## magnesium zinc selenide (MgZnSe2) (P-4m2), Cr_Zn center, ordered alloy
r²SCAN+rVV10 with HSE06 band edges results
remark: less sure for a partly filled d or f shell; a charge may not be stable; the host's gap may be too narrow; this method missed its lab check
(2+/1+) level relative to the valence band maximum: 0.12 eV
(2+/1+) level's depth below the conduction band minimum: 2.82 eV

## amorphous SiO2 with a free OH density of 1.4 nm⁻², etch step (*O)2SiF2 + HF(g) + NH3(g) → (*O)SiF3 + *OH + NH3(g) (HF breaking the Si-O back bond, with NH3 as the proton's relay; once the site has reacted with 1 HF), Si site with initial bond lengths Si-F 1.58, 1.58 Å and Si-O 1.59, 1.60 Å, breaking the 1.60 Å bond, 1.45 nm² cell
HSE06-D3(BJ)//r²SCAN+rVV10 results
remark: r2SCAN+rVV10 missed its lab check on barriers; a better way to the gas may need less; a higher saddle may lie on the way; no saddle was found; one patch of a glass that a learned potential made; one site of one small amorphous model; the surface is metastable, as it has a lower form
E_act (measured from the beginning of the reaction pathway): 1.06 eV

## regular Si-N bond close to the interface between nitrided SiO2 and polar-face 4H-SiC, 1.2 Å into the 4H-SiC from interface 2, the C face, (000-1), of 4H-SiC against nitrided SiO2, total charge 0, reaction: among the atoms of Si-N + H2O, a step that breaks O-H and forms N-H and Si-O
HISS + transition-state theory with a kT/h prefactor results
remark: one path at one site in one model; a more direct path may be much lower; not checked against measurements
base-10 logarithm of the zero-point-corrected forward rate in s⁻¹ at 125 °C: 7.9
base-10 logarithm of the zero-point-corrected forward rate in s⁻¹ at 400 °C: 10.2
decadic logarithm of the ZPVE-corrected rate constant of the reverse reaction in s⁻¹ at 125 °C: 8.9
decadic logarithm of the ZPVE-corrected rate constant of the reverse reaction in s⁻¹ at 400 °C: 10.8

## neodymium-doped AlN, rocksalt phase, doping level 4.17% of cation sites, zero stress, one Al46Nd2N48 special quasirandom structure (SQS)
r²SCAN+rVV10 results
remark: not checked against measurements
a lattice parameter: 4.106 Å

## Cl-terminated (-111) surface of monoclinic HfO2 with 9.2 Cl atoms per nm², ligand transfer Cl* + HI → I* + HCl, which hands I to a top Hf atom (originally bonded to 4 O and 3 Cl), in-plane supercell area: 1.31 nm2
HSE06-D3(BJ)//r²SCAN+rVV10 results
remark: not checked against measurements; includes the strain of a crowded layer
ΔE_ads before reaction (negative if bound): -0.37 eV
ΔE (separated reactants → separated products, most stable surface structure found): 0.07 eV

## CH2CCHNCH2* → CH2CCHNCH* + H* on Al/Cu-terminated θ-CuAl2(101)
rev-vdW-DF2 results
C-H bond length in the transition state (breaking bond): 1.71 Å
magnitude of the imaginary vibrational wavenumber at the saddle point, slab kept rigid: 877 1/cm
q_Bader(ads) at the TS: -2.66 e
ZPE correction to E_a,fwd: -0.18 eV

## pristine In0.5Ga0.5As(110), surface Ga atom (bonded to 2 As, and to O of the adsorbate; 0.8 Å below the adsorbate-free surface's top heavy atom) beside adsorbed atomic O, areal coverage of 0.69 per square nanometer
PBEsol ΔSCF on r²SCAN+rVV10 geometries results
remark: its lab check passed, but had no case like this; the alloy is an ordered stand-in; its calibration, in a metal, may not carry over; a bond of the surface opens
binding energy E_b of the gallium 2p3/2 level with respect to the vacuum level of the surface without adsorbates (calibrated to one measured line): 1121.88 eV

## unmodified nickel (111), ordered monolayer of the carboxylic acid C11H5F17O2 (R-COOH → RCOO* + ½ H2, R = 1H,1H,2H,2H-perfluorodecyl), 3.21 molecules per square nanometre, with 1 in the computational cell
rev-vdW-DF2 results
remark: not checked against measurements
energy of reaction per attached molecule starting from the unfunctionalised substrate and the gas (negative if downhill): -1.48 eV
area-normalized reaction energy with respect to the uncoated substrate and the vapor (negative values favorable): -4.8 eV/nm²
WF of the uncoated surface: 5.38 eV

## the gas-phase ion-pair formation e⁻ + Hf(vinyl)(NMe2)3 → Hf(NMe2)3⁺ + C2H3⁻ + e⁻
ωB97M-V//ωB97X-D3(BJ) results
remark: not checked against measurements
thermochemical threshold at 0 K: 8.50 eV

## IGZO (InGaZnO4) (P2/m), W_Ga center, Ga and Zn ordered in rows, charge +1, spin 1, about Cs symmetry, nucleus: Zn with 4 O at 1.95 to 2.03 Å, 3.24 Å from the atom with the most spin, mean of 2 alike
HSE06 results
remark: the sign means little, as η is near 1
⁶⁷Zn quadrupolar coupling constant C_Q: 8.68 MHz
asymmetry parameter η: 0.97

## wurtzite-type ZnO with sodium substituted on 16.7% and boron on 16.7% of the cation sites, σ = 0, monodomain, single SQS configuration, Zn32Na8B8O48
r²SCAN+rVV10 results
remark: this method missed its lab check
d33: 15.6 pm/V
d31: -5.8 pm/V
d15: -11.3 pm/V
effective piezoelectric coefficient d33,f of a clamped film along c: 9.91 pm/V

## InAlP2 (P-4m2) with Ge on 12.5% of the Al sites (1.4×10²¹ cm⁻³), ordered alloy, periodic array of neutral dopants, at the undoped r2SCAN lattice, no spin-orbit coupling
LAK on r²SCAN geometries results
remark: not checked against measurements
computed mean energy of the minority-spin Ge s level in the gap (above the valence band edge): 2.24 eV
computed bottom of the minority-spin Ge s level in the gap (above the valence band edge): 2.00 eV
computed top of the minority-spin Ge s level in the gap (above the valence band edge): 2.36 eV
filling of the minority-spin Ge s level in the gap: 1 %
share on Ge of the minority-spin Ge s level in the gap: 28 %

## Ru(10-10) with one Ru atom 3.0 Å below the surface replaced by Zr
rev-vdW-DF2 results
height of the zirconium atom over the uppermost atoms of the pristine surface: -2.97 Å
deviation of the zirconium atom from the regular lattice position: 0.04 Å
nearest-neighbor Zr–Ru distance: 2.70 Å
Zr Bader charge: 1.42 e
largest host-lattice atomic displacement u_max: 0.10 Å

## magnesium aluminate spinel (Fd-3m), W_i center
DD-RSH-CAM results
remark: a lower state may be missing; this method missed its lab check on levels
ZPL energy for electron capture by the +4 charge state: 5.41 eV
E_rel (e⁻ capture at q = +4): 1.28 eV
average vibrational quantum for electron capture by a centre of charge +4: 94 meV
lower bound on the HR factor for electron capture at charge +4: 13.7
configuration-coordinate crossing-point barrier for electron capture by the +4 charge state: 3.33 eV
PL peak position for radiative electron capture by the +4 charge state: 4.13 eV

## single Mg adatom on Si(100)-(2×1), with one OH and one H on each dimer, and every OH on the same side of the row
HSE06+D3(BJ)//r²SCAN+rVV10 results
remark: the same calculation in r2SCAN+rVV10 missed its lab check on metal adatoms; the adatom is only metastable, as it can react with the surface
E_ads (vs. isolated atom, negative = bound): -0.767 eV

## Al_Ga defect near the interface between amorphous Al2O3 and the amorphous InGaZnO4 beneath it, a-InGaZnO4 side, 6.3 Å from interface 1, site with 4 O nearest neighbors
HSE06 results
remark: one site in one model
total spin magnetization in charge state 0: 0.00 μB
minimum bond length at the Al atom (Al–O bond), charge state 0: 1.763 Å
intrinsic atomic orbital (IAO) partial charge of Al in charge state 0: 1.16 e

## splitting of SiF4* into SiF3* and F* on Si-terminated RhSi(011) in the MnP structure type, indexed with b < a < c, precovered by 15.2 Si per square nanometre, periodic surface cell of 1.58 square nanometres
harmonic transition-state theory on optB88-vdW//rev-vdW-DF2 results
remark: the same calculation in rev-vdW-DF2 missed its lab check on clean surfaces' barriers
lg(k_fwd/s⁻¹) at 200 °C: 3.0
lg(k_fwd/s⁻¹) at 300 °C: 4.5
lg(k_fwd/s⁻¹) at 400 °C: 5.6
log10 of the reverse rate coefficient in s⁻¹ per surface site at 300 °C, for unit coverages of the reacting species: -0.8
common logarithm of the reaction probability per molecule striking the surface from the gas at 300 °C: -7.6

## gaseous TaO(OH)(OtBu)2⁺, doublet, cation of: bis(tert-butoxo)(hydroxo)oxotantalum
ωB97X-D3(BJ) results
length of the shortest bond between central Ta and ligand O: 1.810 Å
maximum centre-to-ligand Ta–O distance: 1.921 Å
smallest ∠(O–Ta–O): 105 deg
maximum O–Ta–O valence angle: 113 deg

## non-crystalline Ga-Zn oxide of metal composition Ga:Zn = 1:2, O atom (neighbours Ga at 1.91 Å (which has 3 O), Ga at 1.92 Å (4 O), Zn at 2.03 Å (5 O), Zn at 2.07 Å (4 O); 3.08 Å from the defect) at an O vacancy holding one H (charge 0; as H on metal; the missing O was bonded to 3 Ga; nearest metals Ga at 1.7 Å, Ga at 1.9 Å, Ga at 2.3 Å, Zn at 3.4 Å and Zn at 3.7 Å)
LAK on r²SCAN geometries results
remark: a learned potential made the glass; it may ionize in a larger cell; this form is never the stable one in HSE06
N_s↑ − N_s↓ in the atom's PAW sphere: 0.010 electrons
l = 1 projected spin population in the atom's PAW augmentation sphere: 0.028 electrons

## Si0.5Ge0.5(100), with OH on each dimer's Si and H on its Ge, on alternate sides of the row, etch step (*Ge)2(*GeH)Si(OH) + HF(g) + H2O(g) → (*Ge)2SiF(OH) + *GeH2 + H2O(g) (HF breaking the Si-Ge dimer bond, with H2O as the proton's relay), at the Si that starts bonded to O at 1.66, Ge at 2.39, Ge at 2.39 and Ge at 2.46 Å, whose 2.46 Å bond breaks, 1.22 nm² cell
HSE06-D3(BJ)//r²SCAN+rVV10 with a ωB97M-V cluster correction results
remark: not checked against measurements; one random arrangement of the alloy
pre-reaction coadsorption energy of the two molecules (negative values indicate binding): -1.17 eV
energy of the separated products relative to the separated reactants: -1.43 eV
energy of the adsorbed products relative to the separated reactants: -1.69 eV
energy required to desorb the volatile reaction product: 0.26 eV

## nickel disilicide (NiSi2) (Fm-3m), Au solute, element-rich limits at μ_i = μ_i(pure element) or where a vacancy formation energy reaches zero, other compounds neglected
PBEsol on r²SCAN geometries results
remark: not checked against measurements
activation energy for interstitial diffusion at equilibrium under Ni-rich conditions, referenced to the most stable site: 5.55 eV
activation energy for interstitial diffusion at equilibrium under Si-rich conditions, referenced to the most stable site: 4.87 eV

## anatase titanium dioxide, Y_Ti center, spin-polarized, total moment 2 μB at charge state +1 and 1 μB at charge state 0
DD-r²SCAN results
remark: the same atoms are lower as another defect; from an extrapolated curve; such values missed their lab check
E_rel (q = +1, from the q = 0 geometry): 1.36 eV
Huang–Rhys factor on the q = +1 potential energy surface, starting from the q = 0 structure: 34

## wurtzite gallium nitride, Be_Ga–Mn_Ga complex, charge +1, spin 1, about Cs symmetry, nucleus: Ga with 4 N at 1.93 to 2.02 Å, 3.2 Å from the atom with the most spin, mean of 2 alike
PBEsol on HSE06 geometries results
⁶⁹Ga quadrupole coupling constant: 21.7 MHz
integrated spin magnetization in the atom's Voronoi volume: 0.009 electrons

## wurtzite Al0.67Sc0.33N(0001) capacitor with short-circuited Pt(111) electrodes, 8 cation planes thick, ordered alloy with zigzag chains of the rarer cation, fcc Pt strained to fit the film, single domain, with 1/3 F added for each outermost cation at its top interface
r²SCAN+rVV10 results
remark: not checked against measurements; an interface reacted; such voltages were far off in lab checks, mostly with the wrong sign
built-in potential at zero displacement field (top minus bottom electron barrier): -0.49 V

## hexacoordinate site on the (100) face of ScF3, reaction Sc* + 3 F* + 2 PMe3(g) → Sc vacancy + ScF3(PMe3)2(g) at a top Sc atom (originally bonded to 6 F), in-plane supercell area: 1.62 nm2
RPBE//r²SCAN+rVV10 results
remark: not checked against measurements; includes a rearrangement of the surface; the vacancy's form may be peculiar to r2SCAN+rVV10
net reaction energy per atom removed: 2.65 eV

## amorphous Ga-Zn oxide (Ga:Zn = 1:5), Zn atom (bonded to 4 O; 3.18 Å from the defect) at an O vacancy with one H 2.8 Å away (charge -1; as H on metal; the missing O was bonded to 1 Ga and 2 Zn; the metals nearest to the vacant site are Zn at 1.5 Å, Ga at 1.6 Å, Zn at 1.9 Å, Zn at 3.2 Å and Zn at 3.5 Å)
HSE06 on r²SCAN geometries results
remark: such values missed their lab check; a learned potential made the glass; metals trap two of the electrons, and in HSE06 such forms are almost never as stable as charge +1
QCC C_Q for Zn-67: -20.1 MHz

## solid Sc(C11H20NO2)3 (C11H20NO2 has SMILES COCCN=C(C)C=C([O-])C(C)(C)C), hypothetical molecular crystal isostructural with its erbium counterpart, space group P-1, 2 formula units per primitive cell
rev-vdW-DF2 results
mean Sc–O bond distance: 2.163 Å
mean Sc–N bond distance: 2.368 Å
min. intermol. C-H dist.: 2.71 Å
nearest H–H distance between neighbouring molecules: 2.14 Å
min. intermol. O-H dist.: 2.63 Å

## zinc-blende boron arsenide, interstitial Sb (Sb_i) diffusion, path: the lowest for long-range travel, charge +1
r²SCAN results
remark: not checked against measurements
lowest eigenvalue of the saddle-point elastic dipole tensor relative to the orientation-averaged ground state (positive for lattice expansion): -14.4 eV
intermediate principal value of the saddle-point elastic dipole tensor relative to the orientation-averaged ground state (positive = expansive): -9.5 eV
largest principal value of the saddle-point elastic dipole tensor relative to the orientationally averaged ground-state dipole tensor (positive for lattice expansion): 16.5 eV

## orthorhombic Hf0.5Zr0.5O2 between W(001) electrodes with 6.0 more O per nm², Zr atom (bonded to 7 O at 2.04 to 2.49 Å; 2.9 Å from the defect's centre; 2.4 Å into the orthorhombic Hf0.5Zr0.5O2 from the electrode's outer plane that the polarization points towards) at a W vacancy (in the electrode's outer plane that the polarization points towards) in a stack
LAK ΔSCF on r²SCAN geometries results
remark: atoms' shifts narrowly missed their lab check; one small model of the interface; the stack has a lower, rebuilt form; includes a wider rearrangement of the stack; atoms move off their sites; a final state screened by an electron from the metal, up to 1 eV under the poorly screened one; the oxide's binding energies are probably too high
E_B^F(Zr 3d, solid) − E_B^V(Zr 3d, ZrF4 gas): -8.79 eV

## orthorhombic-phase (100) Hf0.5Zr0.5O2 on top of a-SiO2, Zr atom (bonded to 1 F at 2.13 Å and 6 O at 2.13 to 2.34 Å; bonded to the added F; 1.6 Å into the orthorhombic Hf0.5Zr0.5O2 from the interface) at an O vacancy with added F (charge 0; spin moment 1 μB; 0.7 Å into the orthorhombic Hf0.5Zr0.5O2 from the interface) in a stack
PBEsol ΔSCF on HSE06 geometries results
remark: atoms' shifts narrowly missed their lab check; one small model of the interface; the alloy is an ordered stand-in; the mean of any spin-split line
Zr 3d core-level shift relative to the same atom in the defect-free structure: -0.85 eV

## a-In–Ga–Zn–O with cation ratio In:Ga:Zn = 1:1:4, O atom (bonded to 2 In and 2 Zn; 2.28 Å from the defect) at an O vacancy holding two H (charge 0; as two H on metals; the missing O was bonded to 1 In, 1 Ga and 2 Zn; nearest metals Ga at 1.8 Å, Zn at 2.1 Å, In at 2.4 Å, Zn at 2.6 Å and Ga at 3.3 Å)
HSE06 on r²SCAN geometries results
remark: such values missed their lab check; a learned potential made the glass
oxygen-17 quadrupolar coupling C_Q: 2.42 MHz

## Al3Sc (Pm-3m), Bi on Sc's site, rich limits set by the pure elements or spontaneous vacancies, ignoring other compounds
PBEsol on r²SCAN geometries results
remark: not checked against measurements
defect formation energy of dissolved Bi, Al-rich chemical potentials, bulk Bi reference: 2.69 eV
defect formation energy of dissolved Bi, Sc-rich chemical potentials, bulk Bi reference: 4.58 eV